Q: What does DFT (PBEsol) give for RbI2 (C2/m)?
A: The average of the 9 shortest interatomic distances from the Rb site is 3.832 Å.